DFT results

1. MnFeNi2(100) surface in I-4m2, 7.1 Å film: DFT-PBE work function 4.31 eV
2. PtPdSe4(010) surface in P21/c, 8.7 Å film: DFT-PBEsol work function 4.88 eV
3. HfWO4 in Cmmm, (010) surface, 3.5 Å film: DFT-PBEsol work function 4.65 eV
4. Rh2CdSn in Fm-3m, (110) surface, 6.8 Å film: DFT-PBEsol work function 4.68 eV